DFT results

Compound, Symmetry, System, Theory, Result
trigonal In2SSe, No. 164, "+1% biaxial strain in the (0001) plane, other dimensions held", PBE+D3(BJ), average nearest-neighbor distance ⟨d_NN⟩ 2.602 Å; shortest S nearest-neighbour distance 2.557 Å; longest S–X distance (X = first-shell neighbor) 2.557 Å
monoclinic Ge7S2Se6Sn, No. 6, +1.6% biaxial strain in the (001) plane, PBE0@PBE, theoretical energy gap 1.9 eV
orthorhombic Cl2F2Ti, No. 65, +1% biaxial strain in the (010) plane, PBE0, theoretical energy gap 3.4 eV
monoclinic AsCuNiO4, No. 14, -, PBE+U, heat of formation -1.3 eV per atom